First-principles data

Ba2PdO3 (Immm), (001) surface, 13.2 Å film | DFT (PBEsol) | E_vac − E_VBM: 2.3 eV
WMoS₄ (Pc, monoclinic), nanosheet, 1L | rev-vdW-DF2 | E_vac − E_VBM: 6.0 eV
SrTa₂O₆(112̄0) slab (P3̄1m, trigonal), 10.6 Å slab | DFT (PBEsol) | EA: 3.5 eV
IrSiTe(010) slab (P2₁/c, monoclinic), 9.4 Å slab | DFT (PBEsol) | E_vac − E_VBM: 4.9 eV
Au₈AgIn₂ (Immm, orthorhombic), neutral point defect Agᵢ, 33-atom host supercell | DFT (r2SCAN) | density of states N(E) averaged over approximately EF ± 0.4 eV: 0.298 states/eV per atom
Ir₂PdGa₃(101) slab (P4/mmm, tetragonal), 8.4 Å slab | DFT (r2SCAN) | surface formation energy: 1.8 J/m2
ScTiVIr₂ (I4̄m2, tetragonal) | DFT (r2SCAN) | mass per unit volume: 9.875 g/cm³ | average nearest-neighbour interatomic distance: 2.609 Å | average distance from Sc to its 16 nearest neighbors: 3.250 Å
YPtAg (P2₁/m, monoclinic) | hybrid DFT (HSE06) | atomic volume: 21 A^3/atom
Sr2PtZn (P21/m) | r2SCAN+SOC (remark: doubtful: it includes the strain energy of another functional's geometry) | ΔHf: -0.6 eV per atom
V₂TiMoO₈(100) slab (Cmm2, orthorhombic), 9.7 Å slab | DFT (r2SCAN) | density of states N(E) averaged over approximately EF ± 0.2 eV: 0.222 states/eV per atom | highest spin magnetic moment among all atomic sites: 1.501 μ_B
Y₂PtAs₂ (P6₃mc, hexagonal) | DFT (r2SCAN) (remark: without LO-TO splitting) | maximum zone-center phonon frequency (no LO-TO splitting): 230 1/cm
Mg₂ScPd₂ (P3̄m1, trigonal), point defect Zn_Mg, site fraction 1/12 | r2SCAN+SOC (remark: doubtful: it includes the strain energy of another functional's geometry) | energy of substitution: 0.2 eV